Computed values

Q: What does HSE06 on r2SCAN geometries give for an In atom (bonded to 5 O; 3.95 Å from the defect) at interstitial H (charge +1; as a hydroxyl; nearest metals Zn at 2.5 Å, Ga at 2.7 Å, In at 2.8 Å, Zn at 2.9 Å and Zn at 3.0 Å) in low-density non-crystalline InGaZnO4 (mass density 5.53 g/cm³) (remark: such values missed their lab check, which had only other elements; a learned potential made the glass)?
A: The quadrupole coupling C_Q of ¹¹⁵In is 319 MHz.